## Al2TeO6 [P-31m]
DFT (r2SCAN) results
crystal density: 5.53 g/cc
energy of cohesion: 5.23 eV/atom

## RbKCN2 [P-3m1]
DFT (r2SCAN) results
crystal density: 2.28 g/cc
E_compound − E_competing phases: 73 meV/atom
energy of cohesion: 4.26 eV/atom

## K2NaSb [P6_3/mmc]
DFT-PBE results
crystal density: 2.40 g/cc
E_compound − E_competing phases: -18 meV/atom
energy of cohesion: 1.83 eV/atom

## PN3S2Cl4 [P2_1/m]
r²SCAN+D4 results
crystal density: 2.20 g/cc
E_compound − E_competing phases: 271 meV/atom

## LiCrS2 [R3m]
r²SCAN+rVV10 results
crystal density: 2.99 g/cc
E_compound − E_competing phases: 56 meV/atom
energy of cohesion: 4.13 eV/atom
lab value: LiCrS2 (ordered NiAs type, P-3m1): density 3.26 g/cm³ (X-ray density, X-ray diffraction)

## CaZrTeO6 [P321]
DFT (r2SCAN) results
crystal density: 5.11 g/cc
E_compound − E_competing phases: 33 meV/atom
energy of cohesion: 5.53 eV/atom

## Tl2CaO2 [R-3m]
DFT (r2SCAN) results
crystal density: 8.14 g/cc
energy of cohesion: 4.09 eV/atom

## Ac2MgSb4 [P-4m2]
DFT (r2SCAN) results
crystal density: 6.89 g/cc
E_compound − E_competing phases: 21 meV/atom
energy of cohesion: 3.68 eV/atom
electronic DOS g(E_F): 0.23 per eV per atom

## CuZn(OH)3Cl [P21/m]
r²SCAN+rVV10 results
crystal density: 3.65 g/cc
energy of cohesion: 3.68 eV/atom

## MgPb5 [P4/mcc]
DFT (r2SCAN) results
crystal density: 9.73 g/cc
E_compound − E_competing phases: 68 meV/atom
energy of cohesion: 2.61 eV/atom
electronic DOS g(E_F): 0.57 per eV per atom

## PbMnO3 [R-3m]
r²SCAN+U results
crystal density: 7.68 g/cc
E_compound − E_competing phases: 51 meV/atom

## beta-MnO2
DFT (r2SCAN) results
crystal density: 5.25 g/cc
energy of cohesion: 4.98 eV/atom
lab value: density 5.026 g/cm³ (rutile), cohesive energy 4.4716 eV per atom (tetragonal, 0 K)

## MgV2H6 [I4/mmm]
DFT (r2SCAN) results
crystal density: 3.44 g/cc
E_compound − E_competing phases: 16 meV/atom
energy of cohesion: 3.05 eV/atom
electronic DOS g(E_F): 0.02 per eV per atom

## Li2MgGeO4 [P2/m]
r²SCAN+rVV10 results
crystal density: 4.20 g/cc
E_compound − E_competing phases: 45 meV/atom
energy of cohesion: 4.91 eV/atom

## FeNiAl2 [Fm-3m]
DFT (r2SCAN) results
crystal density: 5.91 g/cc
energy of cohesion: 4.57 eV/atom
electronic DOS g(E_F): 0.31 per eV per atom

## AgSbSe2 [R-3m]
DFT (r2SCAN) results
crystal density: 6.75 g/cc
E_compound − E_competing phases: 31 meV/atom
energy of cohesion: 2.83 eV/atom
lab value: density 6.6 g/cm³ (rhombohedral)

## SrAuP [P6_3/mmc]
DFT (r2SCAN) results
crystal density: 7.55 g/cc
energy of cohesion: 3.92 eV/atom
electronic DOS g(E_F): 0.04 per eV per atom

## Sr3Co2N3 [I4/mmm]
DFT (r2SCAN) results
crystal density: 4.87 g/cc
E_compound − E_competing phases: -12 meV/atom
energy of cohesion: 4.31 eV/atom
electronic DOS g(E_F): 0.32 per eV per atom

## Cs2TaVBr6 [P-3m1]
r²SCAN+U+rVV10 results
crystal density: 5.27 g/cc
E_compound − E_competing phases: 161 meV/atom

## KMgP [P4/nmm]
r²SCAN+rVV10 results
crystal density: 2.13 g/cc
E_compound − E_competing phases: -172 meV/atom
energy of cohesion: 2.91 eV/atom

## Hf2Ta2Sn [R-3m]
DFT (r2SCAN) results
crystal density: 13.83 g/cc
E_compound − E_competing phases: 242 meV/atom
energy of cohesion: 6.37 eV/atom
electronic DOS g(E_F): 0.84 per eV per atom

## NaWF6 [C2/m]
r²SCAN+U results
crystal density: 3.99 g/cc
E_compound − E_competing phases: -33 meV/atom

## Na3Tl5S8 [P422]
DFT (r2SCAN) results
crystal density: 5.77 g/cc
E_compound − E_competing phases: 42 meV/atom
energy of cohesion: 2.89 eV/atom

## Na2MgSe2 [Pbcn]
DFT (r2SCAN) results
crystal density: 2.93 g/cc
E_compound − E_competing phases: 18 meV/atom
energy of cohesion: 3.13 eV/atom

## TaVSi [Pnma]
DFT (r2SCAN) results
crystal density: 9.94 g/cc
energy of cohesion: 6.45 eV/atom
electronic DOS g(E_F): 0.36 per eV per atom

## K2ZrSe3 [C2/m]
DFT-PBE results
crystal density: 3.83 g/cc
energy of cohesion: 3.99 eV/atom

## ZnPH [Cc]
DFT (r2SCAN) results
crystal density: 3.25 g/cc
E_compound − E_competing phases: 60 meV/atom

## Ti2OsIrCu [I4mm]
DFT-PBE results
crystal density: 12.46 g/cc
energy of cohesion: 6.51 eV/atom
electronic DOS g(E_F): 0.17 per eV per atom

## LiMnS2 [Pnnm]
DFT (r2SCAN) results
crystal density: 3.22 g/cc
E_compound − E_competing phases: -27 meV/atom
energy of cohesion: 3.84 eV/atom

## CsZr2XeS4 [P2/m]
DFT (r2SCAN) results
crystal density: 4.43 g/cc
energy of cohesion: 4.55 eV/atom
electronic DOS g(E_F): 0.36 per eV per atom

## YCoNi4Si3 [Cmcm]
DFT (r2SCAN) results
crystal density: 6.46 g/cc
E_compound − E_competing phases: 46 meV/atom
energy of cohesion: 5.24 eV/atom
electronic DOS g(E_F): 0.50 per eV per atom

## Mn4Co7Si6 [Im-3m]
DFT (r2SCAN) results
crystal density: 6.67 g/cc
E_compound − E_competing phases: 123 meV/atom
energy of cohesion: 4.70 eV/atom
electronic DOS g(E_F): 0.65 per eV per atom